Computed values

formula, space group, case, functional, remark, result
Ni3BaP2, C2/m, -, PBEsol, -, enthalpy of formation -0.75 eV atom⁻¹
(1 0 0) CrAs2 surface, C2/m, thickness t = 3.8 Å, PBEsol+DMFT, -, maximum dynamically screened moment of a d shell in the paramagnetic state 2.311 Bohr magnetons; largest instantaneous d-electron local moment 2.810 Bohr magnetons
(1 1 1) Ga3Y surface, Pm-3m, thickness t = 9.7 Å, r²SCAN, -, surface formation energy 0.96 J m⁻²
WSnS4, P-3m1, "neutral S-on-W antisite, 48-atom cell, from the pure elements", PBEsol, doubtful: it includes the strain energy of another functional's geometry, formation energy E_f 5.39 eV
Ir9Nb2Hf, P-3m1, -, revTPSS, -, density of states N(E) averaged over approximately E_F ± 0.4 eV 0.480 states/eV per atom
BaLaAl2O6, Fm-3m, "K substituting for La, 1 in 4", HSE06, -, substitution energy E_sub 9.93 eV
(1 0 1) Ga10PdLa2 surface, I4/mmm, thickness t = 12.9 Å, HSE06, -, calculated band gap E_g 0.00 eV
Ag2SbAsSe2, Pmn21, -, r²SCAN, -, mean atomic volume 27.5 Å^3/atom